First-principles data

DFT-PBE gives a freestanding sheet of ZrSn₂Se₆ an ionization energy of 5.96 eV.
DFT-PBEsol gives a freestanding sheet of InGa₅Te₆ (-2.4% biaxial strain in its plane) an ionization energy of 4.83 eV.
DFT-PBE gives a sheet of AlPN2 (+1.6% biaxial strain in its plane) an ionization energy of 5.82 eV.
HSE06@PBE predicts that a freestanding sheet of ordered W₀.₅Mo₀.₅Te₂ has an ionization energy of 4.87 eV.
revPBE predicts that a freestanding sheet of GeSSe (on the lattice of SnSSe) has an ionization energy of 6.33 eV.
DFT-PBEsol predicts that a freestanding sheet of ordered Sn₀.₅Ge₀.₅S (on the lattice of SnGeSe2) (remark: doubtful) has an ionization energy of 4.91 eV.
optB86b-vdW gives a freestanding sheet of tin(II) telluride an ionization energy of 4.19 eV.
DFT-PBE gives a freestanding sheet of Hf₂TiS₆ (-1.5% biaxial strain in its plane) an ionization energy of 6.29 eV.
revPBE gives a freestanding sheet of HfSnO₄ an ionization energy of 8.08 eV.
DFT-PBEsol gives a freestanding sheet of In₂SbI (remark: doubtful) an ionization energy of 3.93 eV.
DFT-PBEsol gives a freestanding sheet of BiSbSeTe₂ an ionization energy of 5.31 eV.
DFT-r2SCAN gives a freestanding sheet of platinum ditelluride an ionization energy of 4.92 eV.
DFT-HSE06 predicts that a sheet of WSeTe (+1.5% biaxial strain in its plane) (remark: doubtful) has an ionization energy of 4.98 eV.
DFT-PBEsol predicts that a freestanding sheet of PbBi₂Se₄ has an ionization energy of 5.91 eV.
DFT (LDA) predicts that a freestanding sheet of MoSSe (+6% biaxial strain in its plane) (remark: doubtful) has an ionization energy of 5.44 eV.
DFT-HSE06 predicts that a sheet of PTeBiSe2 (remark: doubtful) has an ionization energy of 5.08 eV.